PBEsol predicts that PbBeS₂ (Pmc2₁) has a static dielectric constant κ of 12.0. r2SCAN gives Mg₂HgBeS₄ (R3m) a static dielectric constant κ of 10.0.